formula	symmetry	system	method	remark	result
CuAu-I ordered GaInAs$_2$	P-4m2	S$_\text{As}$–Zn$_\text{Ga}$ center, ordered alloy, lowest-energy configuration for each charge state	DFT-r2SCAN	not checked against measurements	relaxation volume (charge 0) -5.0 Å³; slope of the formation energy with tensile biaxial strain in the (001) plane (charge 0) 12 meV/%; slope of the formation energy with tensile strain under uniaxial stress along [100] of the tetragonal cell (charge 0, minimum over orientations) 1 meV/%; slope of the formation energy with tensile strain under uniaxial stress along [100] of the tetragonal cell (charge 0, maximum over orientations) 10 meV/%
zinc(II) oxide	-	N$_\text{O}$–Zn$_\text{i}$ center, lowest formation energy configuration for each q	DFT-r2SCAN	not checked against measurements	relaxation volume (charge +1, Fermi level at the valence band top) 13.7 Å³; relaxation volume (charge +1, Fermi level at the conduction band bottom) 15.3 Å³; slope of the formation energy with tensile biaxial strain in the (001) plane (charge +1, Fermi level at the valence band top) -122 meV/%; slope of the formation energy with tensile strain under uniaxial stress along [100] (charge +1, Fermi level at the valence band top, minimum over orientations) -55 meV/%; slope of the formation energy with tensile strain under uniaxial stress along [100] (charge +1, Fermi level at the valence band top, maximum over orientations) -14 meV/%
silicon	-	Pt$_\text{Si}$–Se$_\text{Si}$ center, lowest formation energy configuration for each q	DD-r2SCAN	-	relaxation volume (charge +1, Fermi level at the valence band top) 2.6 Å³; relaxation volume (charge +1, Fermi level at the conduction band bottom) -0.1 Å³; slope of the formation energy with tensile biaxial strain in the (001) plane (charge +1, Fermi level at the valence band top, minimum over orientations) -69 meV/%; slope of the formation energy with tensile biaxial strain in the (001) plane (charge +1, Fermi level at the valence band top, maximum over orientations) 4 meV/%; slope of the formation energy with tensile strain under uniaxial stress along [110] (charge +1, Fermi level at the valence band top, minimum over orientations) -58 meV/%; slope of the formation energy with tensile strain under uniaxial stress along [110] (charge +1, Fermi level at the valence band top, maximum over orientations) 62 meV/%
aluminum nitride	-	Y$_\text{Al}$–Zn$_\text{Al}$ center, lowest formation energy configuration for each q	DFT-r2SCAN	not checked against measurements	relaxation volume (charge 0) 15.3 Å³; slope of the formation energy with tensile biaxial strain in the (001) plane (charge 0) -397 meV/%; slope of the formation energy with tensile strain under uniaxial stress along [100] (charge 0, minimum over orientations) -143 meV/%; slope of the formation energy with tensile strain under uniaxial stress along [100] (charge 0, maximum over orientations) -139 meV/%
rutile stannic oxide	-	N$_\text{i}$ center, lowest-energy structure on the migration pathway	DFT-HSE06	a rival form or path lies close; not checked against measurements	relaxation volume (charge +1, Fermi level at the valence band top) 9.3 Å³; relaxation volume (charge +1, Fermi level at the conduction band bottom) 18.2 Å³
wurtzite GaN	P63mc	F on N's site next to Sn on Ga's site, in its lowest form at each charge	DD-r2SCAN	the pair may not be bound; not checked against measurements	relaxation volume (charge +3, Fermi level at the valence band top) 14.3 Å³; relaxation volume (charge +3, Fermi level at the conduction band bottom) 32.4 Å³; slope of the formation energy with tensile biaxial strain in the (001) plane (charge +3, Fermi level at the valence band top) -423 meV/%; slope of the formation energy with tensile strain under uniaxial stress along [100] (charge +3, Fermi level at the valence band top) -142 meV/%
cubic yttrium(III) oxide	-	Al$_\text{Y}$–Ge$_\text{Y}$ center, lowest formation energy configuration for each q	DFT-HSE06	not checked against measurements	relaxation volume (charge -1, Fermi level at the valence band top) -7.0 Å³; relaxation volume (charge -1, Fermi level at the conduction band bottom) -11.6 Å³; slope of the formation energy with tensile biaxial strain in the (001) plane (charge -1, Fermi level at the valence band top, minimum over orientations) 41 meV/%; slope of the formation energy with tensile biaxial strain in the (001) plane (charge -1, Fermi level at the valence band top, maximum over orientations) 91 meV/%; slope of the formation energy with tensile strain under uniaxial stress along [110] (charge -1, Fermi level at the valence band top, minimum over orientations) -4 meV/%; slope of the formation energy with tensile strain under uniaxial stress along [110] (charge -1, Fermi level at the valence band top, maximum over orientations) 58 meV/%
nickel monosilicide	Pnma	Cl on Si's site near Si on Ni's site	DFT-r2SCAN	another form has nearly the same energy	relaxation volume (192-site supercell) 13.9 Å³; distance from the defect atom to the nearest Ni atom 2.22 Å; Bader charge of the Cl defect atom -0.59 e
β-gallia	-	Hf$_\text{Ga}$–V$_\text{Ga}$ center, lowest formation energy configuration for each q	DD-r2SCAN	not checked against measurements	relaxation volume (charge -2, Fermi level at the valence band top) 8.8 Å³; relaxation volume (charge -2, Fermi level at the conduction band bottom) -5.5 Å³; slope of the formation energy with tensile biaxial strain in the (001) plane (charge -2, Fermi level at the valence band top) -76 meV/%; slope of the formation energy with tensile strain under uniaxial stress along [100] (charge -2, Fermi level at the valence band top) -93 meV/%
4H-silicon carbide	-	Ti$_\text{Si}$–C$_\text{i}$ center, lowest formation energy configuration for each q	DFT-r2SCAN	not checked against measurements	relaxation volume (charge -1, Fermi level at the valence band top) 17.3 Å³; relaxation volume (charge -1, Fermi level at the conduction band bottom) 17.0 Å³; slope of the formation energy with tensile biaxial strain in the (001) plane (charge -1, Fermi level at the valence band top) -573 meV/%; slope of the formation energy with tensile strain under uniaxial stress along [100] (charge -1, Fermi level at the valence band top, minimum over orientations) -293 meV/%; slope of the formation energy with tensile strain under uniaxial stress along [100] (charge -1, Fermi level at the valence band top, maximum over orientations) -102 meV/%
zinc-blende GaAs	F-43m	C on As's site next to Ga on As's site, in its lowest form at each charge	DFT-HSE06	the spin is unsure	relaxation volume (charge -1, Fermi level at the valence band top) -19.0 Å³; relaxation volume (charge -1, Fermi level at the conduction band bottom) -37.7 Å³; slope of the formation energy with tensile biaxial strain in the (001) plane (charge -1, Fermi level at the valence band top, minimum over orientations) 52 meV/%; slope of the formation energy with tensile biaxial strain in the (001) plane (charge -1, Fermi level at the valence band top, maximum over orientations) 121 meV/%; slope of the formation energy with tensile strain under uniaxial stress along [110] (charge -1, Fermi level at the valence band top, minimum over orientations) 26 meV/%; slope of the formation energy with tensile strain under uniaxial stress along [110] (charge -1, Fermi level at the valence band top, maximum over orientations) 93 meV/%
cubic scandium(III) oxide	Ia-3	N$_\text{O}$–N$_\text{O}$ center, lowest formation energy configuration for each q	DFT-r2SCAN	not checked against measurements	relaxation volume (charge +3, Fermi level at the valence band top) 11.7 Å³; relaxation volume (charge +3, Fermi level at the conduction band bottom) 15.7 Å³
θ-aluminium oxide	C2/m	Hf$_\text{Al}$–H$_\text{i}$ center, lowest formation energy configuration for each q	DD-r2SCAN	not checked against measurements	relaxation volume (charge 0) 14.0 Å³; slope of the formation energy with tensile biaxial strain in the (001) plane (charge 0) -347 meV/%; slope of the formation energy with tensile strain under uniaxial stress along [100] (charge 0) -110 meV/%
monoclinic zirconium oxide	-	Al$_\text{Zr}$–Ge$_\text{Zr}$ center, lowest formation energy configuration for each q	DD-r2SCAN	not checked against measurements	relaxation volume (charge -1, Fermi level at the valence band top) -3.4 Å³; relaxation volume (charge -1, Fermi level at the conduction band bottom) -3.7 Å³; slope of the formation energy with tensile biaxial strain in the (001) plane (charge -1, Fermi level at the valence band top) 314 meV/%; slope of the formation energy with tensile strain under uniaxial stress along [100] (charge -1, Fermi level at the valence band top) 0 meV/%
beta-silicon nitride	-	Al$_\text{Si}$–C$_\text{N}$ center, lowest formation energy configuration for each q	DFT-HSE06	not checked against measurements	relaxation volume (charge 0) 5.3 Å³; slope of the formation energy with tensile biaxial strain in the (001) plane (charge 0) -301 meV/%; slope of the formation energy with tensile strain under uniaxial stress along [100] (charge 0, minimum over orientations) -103 meV/%; slope of the formation energy with tensile strain under uniaxial stress along [100] (charge 0, maximum over orientations) -63 meV/%
cubic boron arsenide	-	As$_\text{B}$–Si$_\text{B}$ center, lowest formation energy configuration for each q	DD-r2SCAN	the pair may not be bound; not checked against measurements	relaxation volume (charge +1, Fermi level at the valence band top) 32.1 Å³; relaxation volume (charge +1, Fermi level at the conduction band bottom) 31.0 Å³; slope of the formation energy with tensile biaxial strain in the (001) plane (charge +1, Fermi level at the valence band top, minimum over orientations) -464 meV/%; slope of the formation energy with tensile biaxial strain in the (001) plane (charge +1, Fermi level at the valence band top, maximum over orientations) -411 meV/%; slope of the formation energy with tensile strain under uniaxial stress along [110] (charge +1, Fermi level at the valence band top, minimum over orientations) -268 meV/%; slope of the formation energy with tensile strain under uniaxial stress along [110] (charge +1, Fermi level at the valence band top, maximum over orientations) -189 meV/%